First-principles data

r2SCAN-D4//ωB97X-D3(BJ) run on gas-phase dissociative ionization e⁻ + Ph → C6H4⁺ (SMILES c1ccccc#1) + H + 2 e⁻, parent molecule: phenyl radical (remark: not checked against measurements) finished: 0 K thermochemical threshold energy = 13.01 eV
B2GP-PLYP-D3(BJ)//ωB97X-D3(BJ) run on the gas-phase ion-pair formation e⁻ + triaz → (CH3)2CHNNN⁻ + iPr⁺ + e⁻, parent molecule: the neutral radical of the 1,3-diisopropyltriazenido ligand (remark: not checked against measurements) finished: 0 K thermochemical threshold energy = 7.75 eV
CCSD(T)//ωB97X-D3(BJ) run on the gas-phase ion-pair formation e⁻ + GaH2(NEtMe) → GaH2⁻ + NEtMe⁺ (rearranged) + e⁻ (remark: not checked against measurements) finished: 0 K thermochemical threshold energy = 7.57 eV
B2GP-PLYP-D3(BJ)//ωB97X-D3(BJ) run on dissociative (e,2e) reaction of gas-phase SiFCl3 leading to neutral SiFCl2 and the Cl⁺ ion (remark: not checked against measurements) finished: 0 K thermochemical threshold energy = 17.61 eV
PBE0-D3(BJ)//ωB97X-D3(BJ) run on the gas-phase ion-pair formation e⁻ + GeMe3Br → GeMe2Br⁺ + CH3⁻ + e⁻ (remark: not checked against measurements) finished: 0 K thermochemical threshold energy = 10.22 eV
PBE0-D3(BJ)//ωB97X-D3(BJ) run on gas-phase ion-pair process e⁻ + SnCl(OH)2 → SnCl(OH)⁺ + OH⁻ + e⁻ (remark: not checked against measurements) finished: 0 K thermochemical threshold energy = 9.83 eV
ωB97M-V//ωB97X-D3(BJ) run on dissociative (e,2e) reaction of gas-phase AlH(AsH3) leading to neutral Al(AsH3) and the H⁺ ion (remark: not checked against measurements; the neutral has a lower form) finished: 0 K thermochemical threshold energy = 16.55 eV
r2SCAN-D4//ωB97X-D3(BJ) run on the gas-phase dissociative electron attachment e⁻ + CF2ClI → CF2I + Cl⁻ (remark: not checked against measurements) finished: 0 K thermochemical threshold energy = -0.34 eV